Computed values

crystal  symmetry  case  functional  result
CO2  R-3c  at 4 GPa  rVV10  lowest optical-branch frequency at the BZ center (negative for an imaginary mode) 57.63 cm⁻¹
Mg2TiPb  P4/mmm  on the lattice of Mg2TiHg  r²SCAN  bulk modulus B0 91 GPa